Computed values

Calculations on the reaction CH2* → CH* + H* (decomposition of an adsorbed fragment; the group's H moves to a surface Ge atom that is bonded to its site) bridging neighbouring atoms of two dimers in one row (Ge and Ge) on otherwise clean Ge(001)-2×1 (2.56 nm² cell) with r²SCAN+rVV10 (remark: other bonds change too; the surface rearranged as it relaxed) yield a ZPE contribution to the reaction energy ΔE of -0.12 eV.